Calculated properties

Crystal; Symmetry; System; Theory; Remark; Magnitude of the In displacement from its lattice site for defect charge +1 [Å]
ZrO2; P42/nmc; In on Zr's site; DD-RSH-CAM; this charge state isn't settled; 0.13